{"compound": "ScZr3O", "space_group": "Pm-3m", "method": "MACE-MPA-0 (machine-learned potential)", "B0 [GPa]": 106}